Simulation summary

Crystal  Symmetry  Case  Method  Remark  Result
slab of Al0.25Ga0.75N with Si3N4-covered polar faces  -  N atom (bonded to 2 Al at 1.84 to 1.94 Å and 2 Ga at 1.90 to 1.91 Å; 4.6 Å from the defect's centre; 1.3 Å into the Al0.25Ga0.75N from the interface at the N face (000-1) of Al0.25Ga0.75N) at an N vacancy (charge +3; 5.8 Å into the Al0.25Ga0.75N from the interface at the N face (000-1) of Al0.25Ga0.75N) in a stack  HSE06 ΔSCF  atoms' shifts narrowly missed their lab check; one small model of the interface  ΔBE(N 1s) vs. the interior average of defect-free Al0.25Ga0.75N 0.73 eV
the gas-phase dissociative ionization e⁻ + SiH(NMe2) → SiH + NMe2⁺ (rearranged) + 2 e⁻  -  -  CCSD(T)//ωB97X-D3(BJ)  not checked against measurements  thermochemical threshold at 0 K 9.85 eV
IGZO  R3m  As_O, ordered model, neutral defect with 1 unpaired electron, O site with 1 Ga and 3 Zn nearest neighbors  r2SCAN meta-GGA  -  As self-force constant along the softest principal axis 10.5 eV/Å²; on-site force constant of As along the intermediate principal axis 13.4 eV/Å²; maximum principal value of the onsite force-constant tensor Φii of the arsenic atom 13.8 eV/Å²
amorphous InGaZnO_x (In/Ga/Zn molar ratio 1/2/1)  -  O atom (bonded to 1 In and 2 Ga; 2.95 Å from the defect) at an O vacancy (charge +2; the missing O was bonded to 1 In and 2 Ga; nearest metals In at 2.4 Å, Ga at 2.4 Å, Zn at 2.7 Å, Zn at 2.8 Å and Zn at 3.0 Å)  LAK on r²SCAN geometries  such values missed their lab check; a learned potential made the glass  NQCC C_Q for ¹⁷O 5.38 MHz
P2O5-SiO2 glass with an atomic ratio Si:P of 8:1 (model composition Si32P4O74)  -  reaction P=O + HCl → P(Cl)-OH of one molecule with one P=O bond, single site picked for low TS energy, d(P=O) = 1.45 Å, attacked P coordination 4 O, double-bond O coordination 1 P  transition-state theory on r²SCAN+rVV10  not checked against measurements; the glass is a bond-switching model; the highest of 2 saddles; no tunnelling or back reaction  log10(A/s⁻¹) at 900 °C (ZPE term included in A) 11.8
the transition state of the gas-phase protolysis TiI4 + HBr → TiBrI3 + HI  -  singlet path  ωB97X-D3(BJ)  -  d(H–I) of the forming bond 1.82 Å; Mayer bond order between the bond-forming H and I atoms 0.55
wurtzite AlN alloyed with Ca and Zr at 8.33% and 8.33% of the cation sites, respectively  -  film orientation (0001), -1% biaxial strain, single quasi-random Al40Ca4Zr4N48 supercell, lowest unconstrained path located for switching 48 formula units  GGA-PBEsol  not checked against measurements  polarization reversal barrier 71.6 meV per formula unit
the reaction Ni(CH2CHCH2)* → Ni* + CH2CHCH2* on Al-terminated NiAl(100)  -  -  r²SCAN+rVV10//rev-vdW-DF2  the same calculation in rev-vdW-DF2 missed its lab check  ETS − EIS, with the adsorbed reactant as initial state 1.09 eV
SiH2Cl2(ads) on (Co,Si)-terminated CoSi(100) with CO(ads) already present at 3.4 nm⁻²  -  slab cell with a surface area of 1.17 nm²  optB88-vdW//rev-vdW-DF2  the same calculation in rev-vdW-DF2 missed its lab check on clean surfaces  adsorption energy E_ads (negative = bound) -1.72 eV
reconstructed amorphous SiO2 surface with free OH, with 5.5 HF/nm² added  -  recoil ejection of SiF2 from the surface, SiF2 given 19.89 eV along the outward surface normal as one unit, bound by 2 Si-O bonds, Si 2.10 Å beneath the top atom, 1.45 nm² cell, T = 0 K, one MD run, leaving fragment counted as the kicked atoms and any ligands that stayed on them, without those that detached  r²SCAN molecular dynamics  a learned potential made the glass  E_kin,n of the outgoing fragment at 7.09 fs 17.54 eV; E_kin,n of the outgoing fragment at 14.27 fs 14.25 eV; E_kin,n of the outgoing fragment at 22.92 fs 10.62 eV; E_kin,n of the outgoing fragment at 32.37 fs 7.77 eV; E_kin,n of the outgoing fragment at 44.34 fs 5.59 eV; E_kin,n of the outgoing fragment at 57.84 fs 3.86 eV
W(CO)6 adsorbed on bare GaN(10-10)  -  coverage 1.01 per nm², intact  rev-vdW-DF2//r²SCAN+rVV10  not checked against measurements; at best metastable, as a reacted form is lower in r2SCAN+rVV10  adsorption energy (negative if bound) -1.81 eV
niobium interstitial in amorphous NbN  -  inserted into the largest voids, then relaxed, average over sites  PBEsol on r²SCAN geometries  not checked against measurements; a learned potential made the glass; an estimate, as the glass settled further at some sites; the glass settled further at some sites  solution energy with bulk niobium as the reference state -0.53 eV
I loss from TiI4* to give TiI3* and I* on the Al-terminated (110) facet of Al3Ti already carrying 17.9 Ti adatoms per nm²  -  slab cell with a surface area of 1.4 nm²  harmonic transition-state theory on r²SCAN+rVV10//rev-vdW-DF2  the same calculation in rev-vdW-DF2 missed its lab check on clean surfaces' barriers; may include the slab's own magnetism; the program warned about an electronic state; it may split as it lands; may be too fast, as any rise to the separated fragments isn't counted  base-10 logarithm of the forward reaction rate constant in s⁻¹ at 200 °C 12.8; base-10 logarithm of the forward reaction rate constant in s⁻¹ at 300 °C 12.8; base-10 logarithm of the forward reaction rate constant in s⁻¹ at 400 °C 12.7
O_i near the a-Hf0.5Zr0.5O2/a-SiO2 interface  -  d = 4.0 Å from interface 1 (a-Hf0.5Zr0.5O2 side), Hf_3O_1 neighbour shell at q = +2, Hf_1Si_1 at q = -2  HSE06 hybrid DFT  one site in one model; a metastable level; the glass itself may hold the carrier; includes a wider rearrangement of the stack; the defect moves or rebonds away from this site; not converged with the cell's size; this method missed its lab check  (+1/0) charge transition level above the VBM of amorphous SiO2 0.80 eV; thermodynamic transition level (+1/0), energy below the conduction band minimum of amorphous SiO2 6.68 eV
I transfer from adsorbed SiF2I2 to the Mo/Si-terminated tetragonal MoSi2(110) surface to give SiF2I* and I*  -  -  harmonic transition-state theory on RPBE//rev-vdW-DF2  -  base-10 logarithm of the forward reaction rate constant in s⁻¹ at 200 °C 12.7; base-10 logarithm of the forward reaction rate constant in s⁻¹ at 300 °C 12.7; base-10 logarithm of the forward reaction rate constant in s⁻¹ at 400 °C 12.6; log10 of the backward rate constant in site⁻¹ s⁻¹ at 300 °C and unit coverages 2.1; base-10 logarithm of the reactive sticking coefficient at 300 °C 0.0
Rh  Fm-3m  K migration by the vacancy mechanism, on Rh's site, paired with a vacancy of Rh  optB86b-vdW on r²SCAN geometries  not checked against measurements  migration energy for three-dimensional diffusion 1.93 eV; energy of the highest solute–vacancy exchange transition state above the lowest-energy solute–vacancy pair 0.04 eV; impurity–vacancy binding energy (positive if attractive) 0.88 eV
O_i near the a-HfO2/1L-WS2 interface  -  3.7 Å deep in the amorphous HfO2 measured from interface #2, number of Hf bonds 2 for charge 0 e and 4 for charge -2 e  HSE06+D3(BJ)  one site in one model; includes a wider rearrangement of the stack; the defect moves or rebonds away from this site; its depth differs with its charge; this method missed its lab check  ε(0/-2) − E_VBM (monolayer WS2) 0.78 eV; (0/-2) CTL below the CBM of monolayer WS2 1.29 eV; (0/-2) charge transition level above the VBM of amorphous HfO2 2.08 eV; thermodynamic transition level (0/-2), energy below the conduction band minimum of amorphous HfO2 3.47 eV
amorphous InGaZnO_x (In/Ga/Zn molar ratio 1/4/1)  -  O atom (neighbours Ga at 1.84 Å (which has 4 O), Ga at 1.90 Å (5 O), Ga at 1.91 Å (3 O); 2.96 Å from the defect) at an O vacancy (charge 0; the missing O was bonded to 1 In and 2 Ga; nearest metals Ga at 1.3 Å, Ga at 1.7 Å, In at 2.5 Å, Ga at 3.1 Å and Ga at 3.4 Å), convolved with a 1 eV broadening function, energies calibrated on the observed peak of ZnO  r²SCAN with a full core hole  such values missed their lab check; a learned potential made the glass  O K-edge onset energy (σ = 0.25 Mb) 532.95 eV; intensity-weighted mean energy of the O K-edge absorption (528–548 eV) 538.83 eV; photon energy of the 1st of 2 absorption maxima at the oxygen K edge 535.0 eV; photon energy of O K-edge absorption peak 2 of 2 538.7 eV
self-trapped holes (a peroxide at charge +2) in amorphous Ga-Zn oxide (Ga:Zn = 1:5)  -  on atoms within a few Å of an O site at the top of the valence band, originally bonded to Ga at 1.89 Å, Zn at 2.02 Å, Zn at 2.08 Å, Zn at 2.16 Å  HSE06 (relaxed in HSE06)  a learned potential made the glass; not checked against measurements, and a related check on crystals missed; one site in one model; includes a lasting rearrangement of the glass; a lower form of another sort isn't counted  transition level ε(2+/+) measured down from the CBM 0.64 eV; transition level ε(+/0) measured down from the CBM 2.39 eV; transition level ε(2+/+) measured from the VBM 1.96 eV; transition level ε(+/0) measured from the VBM 0.20 eV
wz-AlN with Hf and compensating vacancies on 6.25% and 2.08% of the cation lattice sites, respectively  -  0% biaxially strained (0001) film, disorder represented by a single Al44Hf3N48 SQS, concerted polarization flip through the flat-layered hexagonal structure  r²SCAN+rVV10  -  transition-state cell volume normalised by the number of cation sites 19.13 Å3; lattice parameter ratio c/a of the transition-state structure 1.429; calculated bandgap energy (at the transition state) 3.16 eV
isolated slab with 8 metal-atom layers built from bulk ferroelectric Pca21 ZrO2 in the (101) orientation  -  polarization along c, fluorine substituted for oxygen 2:1 on both surfaces, 3 O replaced per surface per 37 Å² cell  r²SCAN+rVV10  not checked against measurements; includes the effect of the field from its faces' net charge; it may have no barrier to the lower form; only metastable  excess stress per surface in the direction of the 5.06 Å cell edge (positive values tensile) 0.71 N/m; excess in-plane normal force per unit width per face perpendicular to the 5.06 Å cell edge (positive in tension) 0.39 N/m; magnitude of the excess shear stress per face along the 5.06 Å cell edge 1.23 N/m
rhombohedral lanthanum aluminium oxide  -  V_Al, net magnetization 1 μB (q = 0), 0 μB (q = -1)  HISS + one-dimensional multiphonon theory with HSE06 coupling  the same atoms are lower as another defect; one charge is never the lowest (negative U); near or past the s-wave limit, so it only shows fast capture; such values missed their lab check badly, and real capture can be far faster  hole capture cross-section σp at room temperature via direct multiphonon emission, defect charge q = -1 before capture 8.2e-14 cm²
second transition state in the aqueous oxidation of the Si-H bond of SiH(SiH3)2-H (a cluster model of silicon) by HO2⁻  -  6 further explicit waters, etchant at 1 mol/L, multistep oxidation; at this point: H-O forms, Si-H breaks and O-O breaks  B3LYP-D4/C-PCM  -  interatomic distance r(Si-H) for the bond to the departing group 1.622 Å; abs(ν_imag) 638 cm^-1
amorphous In-Zn mixed oxide with a molar In-to-Zn ratio of 5:1  -  O atom (bonded to 4 In at 2.10 to 2.17 Å), pristine, quenched model 3  LAK on r²SCAN geometries  such values missed their lab check; a learned potential made the glass  NQCC C_Q for ¹⁷O 1.95 MHz
amorphous In-Ga mixed oxide with a molar In-to-Ga ratio of 3:1  -  O atom (bonded to 4 In; to 3 In and 1 Ga without the defect; 3.28 Å from the defect) at interstitial H (charge -1; as H on metal; nearest metals In at 1.7 Å, In at 2.1 Å, In at 2.9 Å, Ga at 3.0 Å and In at 3.6 Å)  HSE06 on r²SCAN geometries  such values missed their lab check; a learned potential made the glass; usually not the lowest form at this charge; includes a lasting rearrangement of the glass  NQCC C_Q for ¹⁷O -2.63 MHz
clean Ge(100)-p(2×2) surface with asymmetric dimers  -  C atom (bonded to 3 H and N; one of 8 alike) of intact adsorbed Sn(NMe2)4, θ = 0.78 nm⁻²  r²SCAN ΔSCF on r²SCAN+rVV10 geometries  not checked against measurements; at best metastable, as a reacted form is lower  initial-state contribution to the C 1s core-level shift relative to C bonded to 3 H and N in gas-phase Sn(NMe2)4 1.52 eV
unpassivated (10-10) face of wurtzite ZnO  -  ordered monolayer of the alcohol C4H10O (R-OH → RO* + H*, R = butyl, H* on a surface anion), 2.98 molecules/nm², 1 per cell  BEEF-vdW on rev-vdW-DF2 geometries  not checked against measurements  monolayer formation energy per molecule from the uncoated substrate and the vapor (negative values favorable) -1.26 eV
Si–O bond rupture in Si(OH)3-OH on reaction with H3PO4 in aqueous medium  -  no added explicit waters, c(etchant) = 1 mol dm⁻³, via an associative pathway  LC-ωPBE-D3(BJ)/SMD//B3LYP-D4  this method missed its lab check  G_rel of the reactant complex (RC) at 25 °C, with the infinitely separated reactants set to zero 14.7 kJ/mol; activation free energy ΔG‡ from the isolated reactants to TS1 at 25 °C (H transfer with formation of the Si-O bond) 56.3 kJ/mol; free energy of intermediate 1 (adduct) at 25 °C with respect to the separated reactants 34.2 kJ/mol; Gibbs free energy of the second intermediate (adduct) relative to the separated reactants at 25 °C 31.9 kJ/mol; G_rel(TS2) at 25 °C (Si–O bond rupture, isolated reactants = 0) 36.3 kJ/mol; Gibbs free energy of the product complex relative to the separated reactants at 25 °C 2.0 kJ/mol
the reaction CO2* → CO* + O* on Ni-terminated δ-Ni2Si(100) (axes b < a < c) precovered with 5.7 CO per nm²  -  1.05 nm² cell  harmonic transition-state theory on RPBE//rev-vdW-DF2  the layer rearranges into a higher form than its reference, and a lower one may exist; the reactant is unbound in this method, so this means little  base-10 logarithm of the forward reaction rate constant in s⁻¹ at 200 °C 0.5; base-10 logarithm of the forward reaction rate constant in s⁻¹ at 300 °C 2.3; base-10 logarithm of the forward reaction rate constant in s⁻¹ at 400 °C 3.6
quartz-type germanium(IV) oxide  -  F_O-Y_Ge complex, charge -2, atom: O with 1 Ge at 1.70 Å and 1 Y at 2.12 Å, 2.1 Å from the defect  r²SCAN ΔSCF  such values missed their lab check  ΔBE(O 1s) vs. defect-free bulk -2.76 eV; initial-state component of the oxygen 1s XPS chemical shift, referenced to the defect-free host -2.62 eV; final-state contribution to the O 1s core-level shift relative to the perfect crystal -0.14 eV
CdMg3Te4  P-43m  P_Mg, ordered alloy, at the chemical-potential limit that minimizes the defect formation energy, μ_P = -0.01 eV and μ_Mg = -1.96 eV referenced to the elements  r²SCAN+rVV10 with HSE06 band edges  not checked against measurements  defect formation energy of the +2 charge state for EF at the valence band edge 0.51 eV; defect formation energy of the +1 charge state for EF at the valence band edge 0.78 eV; defect formation energy of the 0 charge state for EF at the valence band edge 2.34 eV; defect formation energy of the -1 charge state for EF at the valence band edge 4.34 eV; defect formation energy of the -2 charge state for EF at the valence band edge 6.80 eV; defect formation energy of the -3 charge state for EF at the valence band edge 9.63 eV
elemental silicon  -  S_Si-Te_Si complex, charge +1, spin 1/2, about Cs symmetry, nucleus: S with 3 Si at 2.29 to 2.31 Å, part of the defect, 2.31 Å from the atom with the most spin  HSE06 hybrid DFT  probably depends on the cell's size; sensitive to the k-mesh; the isotropic part lacks core polarization  A_iso(³³S) 146 MHz; b(³³S) [A∥ = a + 2b] 2.02 MHz